First-principles data

VASP (RPBE) gives Rh/Ir/Pt(111) a center of the d band of -1.72 eV, a lowest exchange energy Eex with the second layer of -0.04 eV, a vertical distance of OH above the scaling line of -0.20 eV and an ORR overpotential of 1.42 V.

VASP (RPBE) predicts that Ir(111) with a surface layer of Pt3Ag (T = 110 °C, strain = +2%) has a center of the d band of -2.21 eV, a lowest exchange energy Eex with the second layer of 0.88 eV, a metal–CO stretching wavenumber at the top site of 477 cm^-1, a desorption temp. of 344 K and a θ(CO) of 0.25 ML.

Our DFT code (PBE) gives Ir3Cu/Ir(111) at −0.3% strain, 180 °C a center of the d band of -2.15 eV, a lowest exchange energy Eex with the second layer of -0.32 eV, a C-O bond stretching frequency of CO in the on-top position of 2039 cm^-1 and a θ(CO) of 0.73 ML.

RPBE gives the Pd(111) surface under +1% strain at 150 °C a center of the d band of -1.68 eV and a lowest exchange energy Eex with the second layer of 0.00 eV.